orthorhombic WVO$_{4}$ (Pmc2$_{1}$) by r²SCAN -> near-Fermi-level density of states (DOS, window half-width ≈ 0.4 eV) 0.264 states/eV per atom, spin polarization near the Fermi level 39.24 %, largest on-site spin moment 1.524 μB
orthorhombic In$_{4}$Rh$_{6}$TiHf (Amm2), (001) biaxial strain, ε$_{∥}$ = +2%, ε$_{⊥}$ = 0 by r²SCAN -> near-Fermi-level density of states (DOS, window half-width ≈ 0.4 eV) 0.463 states/eV per atom, strain energy per atom 14.06 meV atom⁻¹, mean in-plane normal stress in the tension-positive convention 6.840 GPa
MgNb5O12 (C2) by HSE -> near-Fermi-level density of states (DOS, window half-width ≈ 0.4 eV) 0.176 states/eV per atom
Nb₂SSeTe₂ (P3m1, No. 156), P3m1 ordered phase, 27% dissimilar pairs by rev-vdW-DF2 -> near-Fermi-level density of states (DOS, window half-width ≈ 0.4 eV) 0.833 states/eV per atom, total energy with respect to the P3m1 configuration with 8% unlike-atom pairs 8.871 meV atom⁻¹
monoclinic Al$_{2}$Zn$_{2}$Ti$_{2}$Hf (C2/m), ε$_{biax}$ = +2.25% in the (001) plane by rev-vdW-DF2 (remark: doubtful: the average over energy may be far from the value at the Fermi level itself, and can even change the other way) -> near-Fermi-level density of states (DOS, window half-width ≈ 0.4 eV) 0.783 states/eV per atom
Ru6Cd5P (Immm) by GGA-PBEsol -> near-Fermi-level density of states (DOS, window half-width ≈ 0.4 eV) 1.067 states/eV per atom, spin polarization near the Fermi level -0.48 %, largest on-site spin moment 0.235 μB
WTa2Al8 (C2/m), -3% uniaxial strain along [001], other dimensions held by OFR2 -> near-Fermi-level density of states (DOS, window half-width ≈ 0.4 eV) 0.364 states/eV per atom
orthorhombic Pt$_{2}$CoMo (Pmm2), up-down-up-down spin configuration by AM05 -> near-Fermi-level density of states (DOS, window half-width ≈ 0.4 eV) 1.099 states/eV per atom, largest on-site spin moment 1.574 μB, energy referenced to the solution from a parallel initial spin alignment 33.00 meV per Co atom
triclinic C$_{8}$H$_{6}$P$_{2}$O$_{2}$Te$_{4}$ (P-1), under 1.5 GPa by HSE06+D3(BJ) -> near-Fermi-level density of states (DOS, window half-width ≈ 0.4 eV) 0.072 states/eV per atom
tetragonal Ni$_{8}$IrCoNb$_{2}$ (P-4m2) by r²SCAN -> near-Fermi-level density of states (DOS, window half-width ≈ 0.4 eV) 0.743 states/eV per atom, spin polarization near the Fermi level -22.87 %, largest on-site spin moment 1.825 μB
tetragonal Ni$_{2}$PdCu$_{3}$Fe$_{6}$ (P4/mmm), ε$_{biax}$ = -1.5% in the (001) plane by r²SCAN -> near-Fermi-level density of states (DOS, window half-width ≈ 0.4 eV) 0.608 states/eV per atom, spin polarization near the Fermi level -54.98 %, largest on-site spin moment 3.025 μB, strain energy per atom 4.206 meV atom⁻¹, mean in-plane normal stress in the tension-positive convention -3.881 GPa
monoclinic Zn$_{2}$Cd$_{4}$S$_{3}$Se$_{3}$ (C2/m) by GGA-PBEsol -> near-Fermi-level density of states (DOS, window half-width ≈ 0.4 eV) 0.208 states/eV per atom